First-principles data

crystal, symmetry, case, method, average DOS within approximately ±0.4 eV of the Fermi level [states/eV per atom]
Ba1 P3 Zn3, Pm-3n, "Cd-on-Zn substitution (Cd_Zn), 1 out of 12", r2SCAN+SOC, 0.180